First-principles data

DFT-PBE run on ordered Hf0.25Zr0.75N (P-6m2) finished: unit-cell parameter a = 3.182 Å, c lattice constant = 10.97 Å, density = 8.773 g/cc, average distance from each atom to its closest neighbor = 2.287 Å
PBE+U run on zircon-type LuVO4 (I41/amd) finished: unit-cell parameter a = 7.064 Å, c lattice constant = 6.278 Å [measured: a = 7.024, c = 6.232 Å (zircon type)]
DFT-PBE run on Sc2Cr4Si5 (Ibam) finished: unit-cell parameter a = 7.561 Å, unit-cell parameter b = 16.12 Å, c lattice constant = 4.895 Å
DFT-PBEsol run on GaAlO3 (R-3), under 4.5 GPa pressure finished: unit-cell parameter a = 4.858 Å, c lattice constant = 13.16 Å, density = 5.358 g/cc, average distance from each atom to its closest neighbor = 1.871 Å
DFT-r2SCAN run on ZrSi4GeN8 (I-4), biaxially strained by +1.6% in the (001) plane finished: unit-cell parameter a = 6.860 Å, c lattice constant = 6.422 Å, density = 4.267 g/cc, average distance from each atom to its closest neighbor = 1.769 Å, minimum distance from Ge to its nearest neighbors = 1.915 Å, distance from Ge to its farthest first-shell neighbor = 1.915 Å
DFT-PBE run on LaCrO3 (Pnma), spin-polarized, FM finished: unit-cell parameter a = 5.558 Å, unit-cell parameter b = 7.829 Å, c lattice constant = 5.535 Å, density = 6.589 g/cc, average distance from each atom to its closest neighbor = 2.084 Å [measured: LaCrO3 (Pnma): density = 6.65 g/cm³ (theoretical full density); LaCrO3 (perovskite, Pnma): a = 3.88 Å (on the paper's own axes)]
DFT-PBEsol run on MoP (P6_3/mmc), biaxially strained by +3% in the (0001) plane finished: unit-cell parameter a = 3.290 Å, c lattice constant = 6.274 Å, density = 7.167 g/cc, average distance from each atom to its closest neighbor = 2.463 Å, minimum distance from Mo to its nearest neighbors = 2.463 Å, distance from Mo to its farthest first-shell neighbor = 2.463 Å [measured: unstrained MoP (hexagonal, P-6m2): density = 7.34 g/cm³ (298 K)]
DFT-r2SCAN run on ordered Ta0.5Nb0.5RuCo (Imm2), uniaxial strain ε = -1.5% along [010] finished: unit-cell parameter a = 4.828 Å, unit-cell parameter b = 4.932 Å, c lattice constant = 6.976 Å, density = 11.87 g/cc, average distance from each atom to its closest neighbor = 2.566 Å, minimum distance from Ta to its nearest neighbors = 2.837 Å
rev-vdW-DF2 run on ScGe2SbTe5 (P3m1) finished: unit-cell parameter a = 4.215 Å, c lattice constant = 17.05 Å, density = 6.015 g/cc, average distance from each atom to its closest neighbor = 2.932 Å
DFT-PBE run on InTaO4 (Cmmm), biaxially strained by +2% in the (100) plane finished: unit-cell parameter a = 6.782 Å, unit-cell parameter b = 7.239 Å, c lattice constant = 3.229 Å, density = 7.537 g/cc, average distance from each atom to its closest neighbor = 2.032 Å, minimum distance from In to its nearest neighbors = 2.146 Å
DFT-r2SCAN run on Heusler Cu2CoSn (remark: doubtful: the run may have ended in a false, metastable or unconverged electronic or spin state) finished: unit-cell parameter a = 6.023 Å, density = 9.266 g/cc, average distance from each atom to its closest neighbor = 2.608 Å, minimum distance from Cu to its nearest neighbors = 2.608 Å, distance from Cu to its farthest first-shell neighbor = 2.608 Å [measured: a = 5.982 Å (Heusler)]
PBE+D3(BJ) run on NbWMo2S8 (Pmm2), uniaxial strain ε = -3% along [100] finished: unit-cell parameter a = 3.094 Å, unit-cell parameter b = 11.98 Å, c lattice constant = 5.567 Å, density = 5.835 g/cc, average distance from each atom to its closest neighbor = 2.398 Å, minimum distance from Nb to its nearest neighbors = 2.424 Å